Computed values

[ωB97M-V//ωB97X-D3(BJ)] the gas-phase abstraction Ru(C2H5)Cp(CO)2 + NH2 → Ru(CH3CH)Cp(CO)2 + NH3: Eckart tunneling correction factor for the highest transition state at 100 °C = 2.8, Eckart tunneling correction factor for the highest transition state at 200 °C = 2, Eckart tunneling correction factor for the highest transition state at 300 °C = 1.6, Eckart tunneling correction factor for the highest transition state at 400 °C = 1.4
[ωB97M-V//ωB97X-D3(BJ)] gas-phase protolysis MoH2Cp2 + HCl → MoHCp2Cl + H2: Eckart tunneling correction factor for the highest transition state at 100 °C = 1.3, Eckart tunneling correction factor for the highest transition state at 200 °C = 1.2, Eckart tunneling correction factor for the highest transition state at 300 °C = 1.1, Eckart tunneling correction factor for the highest transition state at 400 °C = 1.1